Simulation summary

| formula | space group | functional | energy above hull [meV/atom] | cohesive energy [eV/atom] | density [g/cm³] | formation energy with spin-orbit coupling [eV/atom] |
|---|---|---|---|---|---|---|
| RbRa2IO6 | R-3, No. 148 | DFT (r2SCAN) | 0.0 | 4.04 | 7.10 | -1.831 |